Calculations on a full inhibitor layer of pinacolborane (bound by HBpin → BC6H12O2* + ½ H2) on bare W(110) surface (2.7 molecules per nm² in a 1.48 nm² surface cell) with r2SCAN+rVV10 yield a maximum pinhole diameter of 1.4 Å.